compound; space group; method; formation energy from the elements [eV per atom]
cubic Ca6HgPbO2; Fm-3m, No. 225; r²SCAN; -1.6